At the DFT-LDA level, Pb1 Y2 (space group P4/nmm, tetragonal) (on the lattice of Y2Sb) (remark: doubtful: the average over energy may be far from the value at the Fermi level itself, and can even change the other way) shows a density of states within about 0.2 eV of the Fermi level of 0.635 states/eV per atom.
According to SOGGA, Al1 Co7 Fe1 Ta3 (space group P3m1, trigonal) has a calculated band gap of 0.00 eV.